First-principles data

Formula & Space group & Functional & Net moment [μB/atom] \\
\hline
orthorhombic K2CaFeF7 & Imma & PBE+U & 0.5 \\